Calculated properties

Ga4N3As (space group P3m1), +3% biaxial strain in the (10-10) plane, other dimensions held by SevenNet-l3i5 (machine-learned potential) -> strain energy per atom 16.26 meV per atom, direction-averaged in-plane stress σip (positive for tension) 5.711 GPa
Ta (space group Im-3m), -1.5% biaxial strain in the (111) plane, other dimensions held by EAM (force field) -> strain energy per atom 11.61 meV per atom, direction-averaged in-plane stress σip (positive for tension) -7.092 GPa
hexagonal LaInO₃ (space group P6₃/mmc, no. 194), uniaxial [112̄0] strain of -3% by DFT-LDA -> strain energy per atom 6.316 meV per atom, applied uniaxial stress (σ > 0 for tension) -4.344 GPa
tetragonal NaCuHgSnSe₄ (space group I4̄, no. 82), biaxially strained by +2.4% in the (110) plane, cell otherwise fixed by GGA-PBEsol -> strain energy per atom 9.462 meV per atom, direction-averaged in-plane stress σip (positive for tension) 2.230 GPa
monoclinic YScIn₂N₄ (space group C2/m, no. 12), biaxially strained by +2.4% in the (001) plane, cell otherwise fixed by GGA-PBEsol -> strain energy per atom 17.93 meV per atom, direction-averaged in-plane stress σip (positive for tension) 8.902 GPa
rhombohedral Al₄C₃ (space group R3̄m, no. 166), applied [11̄00]–[0001] shear of +2.25% by SevenNet-l3i5 (machine-learned potential) -> strain energy per atom 1.868 meV per atom, tangential stress 2.286 GPa
Ga2Al4PNAs4 (space group Cm), +1.5% shear strain between [001] and [010] by DFT-LDA -> strain energy per atom 0.736 meV per atom, tangential stress 0.808 GPa
monoclinic Y₄AsP₂Se (space group P2/m, no. 10), (001) in-plane biaxial strain of -1.5% by PET-OMat-S (machine-learned potential) -> strain energy per atom 4.781 meV per atom, direction-averaged in-plane stress σip (positive for tension) -2.201 GPa
monoclinic Sc₂S₃ (space group C2/m, no. 12), uniaxial [010] strain of -2.25% by WC -> strain energy per atom 4.099 meV per atom, applied uniaxial stress (σ > 0 for tension) -2.687 GPa
trigonal GaAl₂P₃ (space group P3m1, no. 156), uniaxial [0001] strain of -2.4% by r²SCAN -> strain energy per atom 6.347 meV per atom, applied uniaxial stress (σ > 0 for tension) -4.034 GPa
trigonal GaGeP (space group P3m1, no. 156), applied [0001]–[112̄0] shear of +1.5% by BLYP -> strain energy per atom 0.665 meV per atom, tangential stress 0.612 GPa
AlSiS (space group R-3m), -0.75% biaxial strain in the (0001) plane by rev-vdW-DF2 -> strain energy per atom 1.130 meV per atom, direction-averaged in-plane stress σip (positive for tension) -1.126 GPa